Calculated properties

gaseous GaMe2I (name: iododimethylgallium) was studied in binary-encounter-Bethe (BEB) theory on G0W0 levels//ωB97X-D3(BJ) (remark: not checked against measurements), where its total electron-impact ionization cross section at 70 eV equals 15.1 Å², its total electron-impact ionization cross section at 100 eV equals 14.3 Å², its total electron-impact ionization cross section at 200 eV equals 11.1 Å², its total electron-impact ionization cross section at 500 eV equals 6.52 Å² and its total electron-impact ionization cross section at 1000 eV equals 4.01 Å².
Within binary-encounter-Bethe (BEB) theory on G0W0 levels//ωB97X-D3(BJ), gaseous Mo(NtBu)2(NH2)2 (name: diamidobis(tert-butylimido)molybdenum) (remark: not checked against measurements) is found to have a total electron-impact ionization cross section at 70 eV of 40.1 Å², a total electron-impact ionization cross section at 100 eV of 38.9 Å², a total electron-impact ionization cross section at 200 eV of 30.8 Å², a total electron-impact ionization cross section at 500 eV of 18.0 Å² and a total electron-impact ionization cross section at 1000 eV of 10.9 Å².
Within binary-encounter-Bethe (BEB) theory on G0W0 levels//ωB97X-D3(BJ), gaseous Sb(tBu)Cl2 (name: (tert-butyl)dichloroantimony) (remark: not checked against measurements) is found to have a total electron-impact ionization cross section at 70 eV of 23.1 Å², a total electron-impact ionization cross section at 100 eV of 22.0 Å², a total electron-impact ionization cross section at 200 eV of 16.9 Å², a total electron-impact ionization cross section at 500 eV of 9.61 Å² and a total electron-impact ionization cross section at 1000 eV of 5.75 Å².
gaseous AsH (name: arsenic monohydride) was studied in binary-encounter-Bethe (BEB) theory on G0W0 levels//ωB97X-D3(BJ) (remark: not checked against measurements), where its total electron-impact ionization cross section at 70 eV equals 4.69 Å², its total electron-impact ionization cross section at 100 eV equals 4.24 Å², its total electron-impact ionization cross section at 200 eV equals 3.03 Å², its total electron-impact ionization cross section at 500 eV equals 1.64 Å² and its total electron-impact ionization cross section at 1000 eV equals 0.960 Å².
gaseous Zn(SH)2 (name: bis(sulfanyl)zinc) was studied in binary-encounter-Bethe (BEB) theory on G0W0 levels//ωB97X-D3(BJ) (remark: not checked against measurements), where its total electron-impact ionization cross section at 70 eV equals 11.3 Å², its total electron-impact ionization cross section at 100 eV equals 10.8 Å², its total electron-impact ionization cross section at 200 eV equals 8.59 Å², its total electron-impact ionization cross section at 500 eV equals 5.23 Å² and its total electron-impact ionization cross section at 1000 eV equals 3.27 Å².
gaseous GeH2Cl (name: chlorogermyl radical) was studied in binary-encounter-Bethe (BEB) theory on G0W0 levels//ωB97X-D3(BJ) (remark: not checked against measurements), where its total electron-impact ionization cross section at 70 eV equals 8.03 Å², its total electron-impact ionization cross section at 100 eV equals 7.47 Å², its total electron-impact ionization cross section at 200 eV equals 5.54 Å², its total electron-impact ionization cross section at 500 eV equals 3.07 Å² and its total electron-impact ionization cross section at 1000 eV equals 1.82 Å².
Within binary-encounter-Bethe (BEB) theory on G0W0 levels//ωB97X-D3(BJ), gaseous SeH(NiPr2) (name: (diisopropylamido)hydridoselenium) (remark: not checked against measurements) is found to have a total electron-impact ionization cross section at 70 eV of 25.1 Å², a total electron-impact ionization cross section at 100 eV of 24.1 Å², a total electron-impact ionization cross section at 200 eV of 18.7 Å², a total electron-impact ionization cross section at 500 eV of 10.8 Å² and a total electron-impact ionization cross section at 1000 eV of 6.49 Å².
gaseous W(CO)4(PF3) (name: tetracarbonyl(trifluorophosphine)tungsten) was studied in binary-encounter-Bethe (BEB) theory on G0W0 levels//ωB97X-D3(BJ) (remark: not checked against measurements), where its total electron-impact ionization cross section at 70 eV equals 23.4 Å², its total electron-impact ionization cross section at 100 eV equals 23.8 Å², its total electron-impact ionization cross section at 200 eV equals 20.3 Å², its total electron-impact ionization cross section at 500 eV equals 12.7 Å² and its total electron-impact ionization cross section at 1000 eV equals 7.87 Å².